Simulation summary

Within RPBE//r2SCAN+rVV10, the removal of one surface atom as InCl(g) on clean InP(110) surface after uptake of 16.3 Cl atoms/nm² (1.47 nm² surface cell) (remark: not checked against measurements; a rebuilt layer, which a real surface needn't reach; an upper bound) is found to have a removal energy (at the easiest site found, with any ligands taken from the surface) of 0.82 eV.
crystalline InGaZnO₄ (R3m) at a substitutional Sb doping level of 1.4×10²¹/cm³ (Ga-site fraction 11.1%) (Ga/Zn layer-ordered crystal, periodic neutral dopants, pristine r2SCAN cell, no SOC) was studied in r2SCAN (remark: not checked against measurements), where its calculated mean energy of the Sb s level in the gap (above the valence band edge) equals 1.65 eV, its calculated bottom of the Sb s level in the gap (above the valence band edge) equals 1.46 eV, its calculated top of the Sb s level in the gap (above the valence band edge) equals 1.75 eV, its filling of the Sb s level in the gap equals 100 % and its share on Sb of the Sb s level in the gap equals 30 %.
Within r2SCAN, substitutional nitrogen next to substitutional silicon in Ge (at the measured lattice, charge 0, Cs symmetry, local vibrational mode: the 3rd highest of 5, mainly a stretch of Ge-Si) is found to have an isotope shift of the harmonic wavenumber (¹⁵N in place of ¹⁴N at the defect's N) of -0.6 cm-1 and an isotope shift of the harmonic wavenumber (³⁰Si in place of ²⁸Si at the defect's Si) of -9.6 cm-1.
Substitutional zinc next to substitutional zinc in Si (charge +1, spin 1/2, about C2h symmetry, nucleus: Si with 4 Si at 2.35 to 2.36 Å, 5.9 Å from the atom with the most spin, mean of 4 alike) was studied in DD-PBE0 on HSE06 geometries (remark: probably depends on the cell's size; sensitive to the k-mesh; rough, as it's sensitive to the k-mesh; the isotropic part lacks core polarization), where its isotropic ²⁹Si hyperfine coupling a equals -0.93 MHz and its axial ²⁹Si hyperfine coupling b (A∥ = a + 2b) equals -1.19 MHz.
the reaction TaCl* + H* → Ta* + HCl* on N-terminated ε-TaN(10-11) was studied in RPBE//rev-vdW-DF2 (remark: freeing the products takes more than this barrier; only an estimate, as no saddle converged; a reactant or product has no intact minimum), where its activation barrier from the separately adsorbed reactants equals 3.53 eV.
Within rev-vdW-DF2, CO₂(a) → CO(a) + O(a) on the Ru(0001) surface with a preadsorbed oxygen density of 9.8 atoms/nm² (surface cell area 1.02 nm²) (remark: not checked against measurements) is found to have a reaction energy (each species adsorbed separately) of -0.46 eV.
Within r2SCAN, an ordered substitutional alloy with Cd occupying 1/8 of the Ga sites in GaAs (gallium arsenide) (F-43m) (electrically neutral F-43m cell of Ga₇CdAs₈, tensile test along [111], fully relaxed apart from the imposed strain) is found to have a distance between the Ga-As neighbours that the load stretches most (at 0% tensile strain) of 2.484 Å, a distance between the Ga-As neighbours that the load stretches most (at 1% tensile strain) of 2.498 Å, a distance between the Ga-As neighbours that the load stretches most (at 2.5% tensile strain) of 2.520 Å, a distance between the Ga-As neighbours that the load stretches most (at 5% tensile strain) of 2.564 Å, a distance between the Ga-As neighbours that the load stretches most (at 7.5% tensile strain) of 2.619 Å and a distance between the Ga-As neighbours that the load stretches most (at 10% tensile strain) of 2.686 Å.
Within ωB97M-V//ωB97X-D3(BJ), gaseous GaH2(OEt) (name: ethoxodihydridogallium) is found to have a Ga 4p share of the extra electron's orbital in the relaxed anion of 64 %, a Ga 4s share of the extra electron's orbital in the relaxed anion of 15 %, a H 1s share of the extra electron's orbital in the relaxed anion of 10 %, a O 2p share of the extra electron's orbital in the relaxed anion of 6 %, a share of the extra electron's orbital in the relaxed anion that lies outside the free atoms' occupied shells of 5 % and a root-mean-square radius of the extra electron's orbital in the relaxed anion of 2.1 Å.
Mo(CO)5 adsorbed on Si-terminated tetragonal MoSi2(112) was studied in rev-vdW-DF2, where its shortest bond from adsorbate Mo to surface Si equals 2.64 Å, its longest Mo-C bond length within the adsorbate equals 2.08 Å and its longest C-O bond length within the adsorbate equals 1.16 Å.
A substitutional aluminum impurity at the silicon site next to a substitutional arsenic impurity at the silicon site in alpha-quartz O₂Si (P3₂21) (charge -1, spin 1/2, about C1 symmetry, nucleus: Al with 4 O at 1.72 to 1.75 Å, part of the defect, 3.15 Å from the atom with the most spin) was studied in DD-PBE0 on HSE06 geometries (remark: this charge is never the stable one), where its quadrupole coupling eQVzz/h of ²⁷Al equals 3.54 MHz and its net spin on the atom (in its Voronoi cell) equals 0.000 electrons.
Within rev-vdW-DF2//r2SCAN+rVV10, AlMe3 adsorbed on GaN(0001), with H on three in four of the top Ga atoms (adsorbed without dissociation, 0.95/nm²) (remark: not checked against measurements; the slab has an unscreened polarization field; a bond of the surface opens) is found to have an adsorption energy (against half a free Al2Me6 molecule) of -0.84 eV.
the aqueous reaction H3PO4 + Zr(OH)3(OSi(OH)3) → Zr(OH)3(OP(O)(OH)2) + Si(OH)4 (undissociated molecules at 1 mol/L in pure water, no explicit solvent) was studied in ωB97M-V/SMD//B3LYP-D4 (remark: checked against only a few measurements), where its Gibbs energy of reaction at 25 °C equals -10.5 kJ/mol and its electronic energy of reaction equals -19.7 kJ/mol.